Computed values

Crystal  Case  Theory  Remark  d_min(O_ads···Ti_surf), nonbonded [angstrom]
W(CO)6 on rutile TiO2(110) with a fluorinated surface of 5.2 terminal and 5.2 bridging F per nm²  associative (non-dissociative) adsorption at 0.87 nm⁻²  r2SCAN+rVV10  the gap nearly closes, so it's sensitive to the cell and method; the surface is metastable, as it has a lower form  3.84